When AlLaSi [#187] is calculated with DFT (LDA), the ΔH_f is -0.7 eV atom⁻¹.

When TiPtCu2 [P4/mmm] is calculated with OFR2, the ΔH_f is -0.3 eV atom⁻¹.

When ScIrNiIn [F-43m] is calculated with BLYP, the ΔH_f is -0.5 eV atom⁻¹.

We ran DFT-PBEsol on ZnPt3 [#139] and found that its ΔH_f is -0.3 eV atom⁻¹.

We ran DFT (r2SCAN) on CsSn4Bi3 [P4/mmm] and found that its ΔH_f is 0.0 eV atom⁻¹.

We ran rev-vdW-DF2 on AlAuMgCa [#36] (remark: doubtful: it includes the strain energy of another functional's geometry) and found that its ΔH_f is -0.6 eV atom⁻¹.

We ran hybrid DFT (HSE06) on ZnHf2N [#166] and found that its ΔH_f is -1.0 eV atom⁻¹.

When AuPdZr2 [#123] is calculated with PET-MAD-S 1.6 (machine-learned potential), the ΔH_f is -0.6 eV atom⁻¹.

We ran TPSS on PtNb [#123] and found that its ΔH_f is -0.7 eV atom⁻¹.

We ran DFT-PBEsol on CdZnSi2P3As [#1] and found that its ΔH_f is -0.2 eV atom⁻¹.

When GaRhNb6 [#200] is calculated with PET-OMat-S (machine-learned potential), the ΔH_f is -0.2 eV atom⁻¹.

When aluminum niobate (AlNbO4) [#13] is calculated with r2SCAN+D3(BJ), the ΔH_f is -3.1 eV atom⁻¹.